{"compound": "Ba3TaTi2O9", "space_group": "Cmmm, No. 65", "system": "+0.5% uniaxial deformation along [001]", "method": "SevenNet-l3i5 (machine-learned potential)", "energy relative to the unstrained structure [meV atom⁻¹]": 0.214, "σ (uniaxial, tension positive) [GPa]": 1.014}
{"compound": "Pb2ZrHfO6", "space_group": "Pmm2", "system": "-1.6% uniaxial strain along [001]", "method": "PBE", "energy relative to the unstrained structure [meV atom⁻¹]": 1.702, "σ (uniaxial, tension positive) [GPa]": -2.303}